Simulation summary

- alpha-quartz SiO2 (P3221), Sc on Si's site, in the growth that favours it most, with chemical potentials relative to the elements of -8.22 eV for Sc and -6.86 eV for Si: r²SCAN with HSE06 band edges (remark: not converged with the cell's size; not checked against measurements) defect formation energy of the +2 charge state for E_F at the valence band edge 2.65 eV, defect formation energy of the -1 charge state for E_F at the valence band edge 5.66 eV, defect formation energy with E_F halfway between the VBM and CBM 1.76 eV
- a-InGaZnO₄ (low density, 5.24 g/cc), O atom (neighbours Ga at 1.87 Å (which has 4 O), Ga at 1.91 Å (5 O), In at 2.14 Å (4 O); 3.65 Å from the defect) at an O vacancy (charge 0; the missing O was bonded to 2 In and 2 Zn; nearest metals In at 2.1 Å, In at 2.1 Å, Zn at 2.5 Å, Zn at 2.6 Å and Ga at 3.7 Å): r²SCAN with a full core hole (remark: such values missed their lab check; a learned potential made the glass; includes a lasting rearrangement of the glass) E_onset(with defect) − E_onset(without defect) for the same atom's O K-edge absorption 0.86 eV, ΔE_centroid (O K-edge XAS, relative to the same atom without the defect) 0.49 eV
- ZrO₂ in the tetragonal P42/nmc structure with Ga replacing 6.25% of the cations, charge-balanced by vacancies on 1.56% of the O sites, ε_xx = ε_yy = +1% referred to the polar phase's (001) plane, this phase's own lowest-energy orientation, one SQS realization, Zr₃₀Ga₂O₆₃: HSE06 on r²SCAN+rVV10 geometries (remark: not checked against measurements; the tetragonal cell is distorted, and is tetragonal only on average) calculated energy gap (counting any defect levels) 5.35 eV
- a parallel bilayer of H-MoTe2 in AbA BcB stacking, under a vertical pressure of 4 GPa, sites lettered from the bottom, anions in capitals: r²SCAN+rVV10 (remark: not checked against measurements) E_v(Γ) vs. top-surface vacuum level -4.730 eV, proportion of the valence-band-edge state localised in layer 1 from the bottom 47 %, proportion of the valence-band-edge state localised in layer 2 from the bottom 53 %, CB edge position (K point) vs. top vacuum level -4.051 eV, share of the CBM partial charge density in layer 1 from the bottom 100 %, share of the CBM partial charge density in layer 2 from the bottom 0.00 %
- CF2C(O)CHC(CF3)O adsorbed on Ru(0001): RPBE//rev-vdW-DF2 (remark: the same calculation in rev-vdW-DF2 missed its lab check) formation energy w.r.t. H₂O(g) + CH₄(g) + HF(g) + H₂(g) 10.92 eV
- the reaction Si3H8* → SiH3SiHSiH3* + H* on Si-terminated NiSi2(111): rev-vdW-DF2 r(Si···H) of the scissile bond in the transition structure 1.73 Å, ν‡ (magnitude of the imaginary frequency, fixed slab) 497 cm-1, net adsorbate charge at the transition state from Bader analysis -0.26 e, ZPVE correction to the forward barrier height -0.10 eV
- SiH4 adsorbed on Mo(111): detailed balance with unit sticking on RPBE//rev-vdW-DF2 (remark: the same calculation in rev-vdW-DF2 missed its lab check on binding energies; some starts fell apart, so it may be short-lived) log10 of the thermal desorption rate constant k_des in s⁻¹ at 200 °C 5.9, log10 of the thermal desorption rate constant k_des in s⁻¹ at 300 °C 7.5, log10 of the thermal desorption rate constant k_des in s⁻¹ at 400 °C 8.5
- theta-Al₂O₃, Cl diffusing interstitially, path: the lowest for long-range travel along one line, charge -1: DFT (PBEsol) (remark: not checked against measurements) minimum eigenvalue of ΔP_ij = P_ij(saddle) − ⟨P_ij(ground state)⟩, averaged over orientations, P being the elastic dipole tensor (positive for expansion) -15.2 eV, intermediate principal value of the saddle-point elastic dipole tensor relative to the orientation-averaged ground state (positive = expansive) -2.0 eV, max. principal value of the migration dipole tensor, transition state minus orientational average of the ground state (> 0 for expansion) 15.3 eV
- gaseous WO(CH3O)F3: ωB97X-D3(BJ) permanent dipole moment 4.03 D
- TaC (Fm-3m), interstitial N, most stable site, N next to 1 C, N taken from N2 gas: RPBE on rescaled r²SCAN geometries (remark: not checked against measurements) solution energy E_sol excluding zero-point energy 4.27 eV, energy of dissolution (r2SCAN ZPVE included) 4.34 eV
- ZrO₂:Sc (Pca2₁, 6.25% cation-site substitution, 1.56% of O sites vacant for charge balance), (001) film, +1% epitaxial strain, one Zr₃₀Sc₂O₆₃ SQS supercell: r²SCAN+rVV10 (remark: not checked against measurements) lattice parameter a 5.313 Å, lattice parameter b 5.111 Å, c-axis lattice parameter 5.063 Å
- beta-Si3N4 (P63/m), B on Si's site next to interstitial H, net spin 1 μB at charge -1 and 0 μB at charge -2, in a metastable form at charge -1: hybrid DFT (HSE06) (remark: it has rearranged away from the named sites; one charge is never the lowest (negative U); the pair isn't bound at some charges; such energies were too low in their lab check) vertical emission energy for recombination of a conduction band electron with the defect in charge state -1 2.67 eV, vertical photoionization energy for electron emission from charge state -2 4.47 eV, vertical optical emission energy, defect to valence band, charge -2 before capture 1.29 eV, vertical valence-band-to-defect transition energy, initial charge -1 3.09 eV